At the r2SCAN level, Y2RhSi (space group Amm2, No. 38) shows a heat of formation of -0.89 eV per atom.